Computed values

compound & space group & theory & result \\
\hline
I$_4$InNp & C2/c & r2SCAN+rVV10 & μ_Np 3.84 μ_B \\
Cl$_6$KNaPa & P$\bar{3}$1c & r2SCAN+rVV10 & μ_Pa 0.93 μ_B \\
Ge$_2$Mn$_2$Zr & I4/mmm & r²SCAN & μ_Zr -0.18 μ_B; μ_Mn 2.64 μ_B; μ_Ge -0.07 μ_B \\
Fe$_{15}$Mn & Pm$\bar{3}$m & r²SCAN & μ_Mn -3.43 μ_B \\
IrSbYb & Pnma & r²SCAN & μ_Yb 0.28 μ_B \\
Am$_2$K$_3$O$_6$Sr & C2/m & r²SCAN & μ_Am 5.06 μ_B \\
AlFe$_8$Nb$_2$Ta & P3m1 & r²SCAN & μ_Ta -0.38 μ_B; μ_Al -0.11 μ_B \\
C$_{18}$H$_{20}$CuN$_4$O$_6$ & P$\bar{1}$ & r2SCAN+rVV10 & μ_Cu 0.64 μ_B \\